Calculations on the etch step F2(g) → F (on a further Ge) + F (on its neighbour Ge and a further Ge), with the surface's Ge-Ge parted (the first reaction of F2 near the Si-Ge back bond of (*Ge)(*Si)SiF2; once the site has reacted with 1 F2) on Si0.5Ge0.5(100)-(2×1) with one F per dimer atom (Si centre initially coordinated by F at 1.59 and 1.59 Å, Si at 2.34 Å and Ge at 2.38 Å, 1.22 nm² supercell) with r2SCAN+rVV10 (remark: one random arrangement of the alloy; the saddle may be that of another motion) yield a F···F separation in the transition state, a bond that is broken of 1.42 Å and a lower bound on the imaginary frequency of the transition state of 87 cm⁻¹.
Calculations on the etch step F2(g) → 2 F (together on a further Si), with the surface's Si-Si and Si-H parted (the first reaction of F2 near the Si-Si dimer bond of (*Si)2(*SiH)SiF) on Si(100)-(2×1):H with one H on each dimer atom (surface area of 1.18 nm² per cell) with r2SCAN+rVV10 (remark: the saddle may be that of another motion) yield a F···F separation in the transition state, a bond that is broken of 1.42 Å and a lower bound on the imaginary frequency of the transition state of 79 cm⁻¹.